First-principles data

| compound | space group | case | functional | remark | result |
|---|---|---|---|---|---|
| Ti3Ir2In3 | P-62m | - | PET-MAD-S 1.6 (machine-learned potential) | - | formation energy -0.60 eV per atom |
| Fe2NiAs | I4/mmm | (100) surface, 3.5 Å film | DFT (r2SCAN) | - | density of states within about 0.2 eV of the Fermi level 0.546 states/eV per atom; spin polarisation near the Fermi level -36.52 %; largest spin moment on one atom 3.163 μB |
| La₃RhAl₃Ge₂ | P-62m, #189 | - | DFT (r2SCAN) | - | formation energy -0.85 eV per atom |
| Cd4S3Te | Pm | - | TM | - | theoretical widest gap near the Fermi level 0.530 eV; theoretical gap between filled and empty levels 0.530 eV |
| (110) NbCo₂Cu surface | Fm-3m, #225 | 4.1 Å thick | vdW-DF2 | - | density of states within about 0.2 eV of the Fermi level 1.059 states/eV per atom |
| (10-10) TiIrPt surface | P6₃/mmc, #194 | 11.3 Å thick | vdW-DF3-opt2 | - | work function 4.12 eV |
| V₃Al | Cmmm, #65 | - | DFT (LDA) | - | density of states within about 0.2 eV of the Fermi level 1.259 states/eV per atom; mean Fermi velocity 2.708 10⁵ m/s |
| Pd₂AuCu₂ | - | (001) surface slab, ~9 Å thick ({110} of the parent tetragonal lattice) | DFT (r2SCAN) | - | density of states within about 0.2 eV of the Fermi level 0.385 states/eV per atom |
| CaAuZn₃ | C2/c, #15 | - | r2SCAN+D3(BJ)-ATM | - | density of states within about 0.4 eV of the Fermi level 0.414 states/eV per atom |
| V9Ir | C2/m | (110) surface, 7.9 Å film | DFT (PBEsol) | - | work function 4.26 eV |
| AgZnVO₄ | I-4, #82 | - | hybrid DFT (HSE06) | - | lattice constant a 5.174 Å; lattice constant c 8.191 Å; density 4.365 g/cm³; mean distance to the nearest neighbour 1.837 Å; shortest distance between two atoms 1.702 Å |
| Hf2SnGeO8 | I-4m2 | - | DFT (r2SCAN) | - | mean electron effective mass 0.45 electron masses |
| BaCuAs | P2₁3, #198 | K_Ba, 1 of 16 replaced | DFT (PBEsol) | - | substitution energy 1.56 eV |
| Na2PdH6 | Fm-3m | (111) surface, 4.2 Å film | hybrid DFT (HSE06) | - | theoretical smallest direct gap 4.946 eV |
| (100) SrCu₂As₂ surface | P4/nmm, #129 | 6.4 Å thick | optPBE-vdW | - | work function 4.23 eV |
| ScGa₃Al₃N₇ | R3m, #160 | Zn_Ga (site 2 of 3), x_Zn = 16.7% | DFT (PBEsol) | doubtful | net spin moment of the cell 0.251 μB; largest spin moment on one atom 0.071 μB |